[RPBE] I2 adsorbed on bare Cu(111), coverage 1.14 per nm², reacted: split into 2 × I (on Cu), 1 I-I bond opened: shortest bond from adsorbate I to surface Cu = 2.73 Å